thermal ALD of NbSi2 on Si-terminated NbSi2(10-12) from NbH3Cp2, then SiH2Cl2, doses: 10 Pa for 2 s then 100 Pa for 10 s, with 5 s purges; a mean-field microkinetic model on optB88-vdW//rev-vdW-DF2 (worse than guessing on published processes) (remark: this model missed its lab check; the model has no sink for the precursor's carbon, so any that stays limits growth; some by-products' volatility is assumed; saturation is unsure, as dense layers rebuild the surface; no growth of NbSi2; that may be false, as this functional puts deposition too far uphill); net Nb loading per cycle at T = 100 °C: 0.00 atoms/nm²; net Si loading per cycle at T = 100 °C: 0.00 atoms/nm²